First-principles data

At the LAK ΔSCF on r²SCAN geometries level, a Ga atom (neighbours O at 1.86, 1.88, 2.05 and 2.15 Å; H at 1.64 Å; nearest metal Ga at 3.07 Å; 1.64 Å from the defect) at an O vacancy holding one H (charge +1; as H on metal; the missing O was bonded to 3 Ga; nearest metals Ga at 1.8 Å, Ga at 1.8 Å, Ga at 2.6 Å, Ga at 3.1 Å and Ga at 3.4 Å) in amorphous Ga$_{2}$O$_{3}$ (remark: not checked against measurements; a learned potential made the glass; without the cell's charged background, about 0.2 eV higher per unit of positive charge) shows a Ga 2p core-level binding energy shift relative to the Ga average in the defect-free film of 0.66 eV.

At the HSE06 ΔSCF on r²SCAN geometries level, a Ga atom (neighbours O at 1.81, 1.89, 2.01 and 2.15 Å; H at 1.67 Å; nearest metal Zn at 3.11 Å; 1.67 Å from the defect) at an O vacancy holding one H (charge -1; as H on metal; the missing O was bonded to 1 In and 2 Ga; nearest metals Ga at 1.7 Å, Ga at 1.8 Å, In at 2.5 Å, Ga at 3.4 Å and Zn at 3.4 Å) in non-crystalline InGaZnO$_{4}$ formed by cooling at 270 kelvin per picosecond (remark: not checked against measurements; a learned potential made the glass; metals trap two of the electrons, and in HSE06 such forms are almost never as stable as charge +1; includes a lasting rearrangement of the glass; without the cell's charged background, about 0.2 eV higher per unit of positive charge) shows a Ga 2p core-level binding energy shift relative to the Ga average in the defect-free film of 0.12 eV.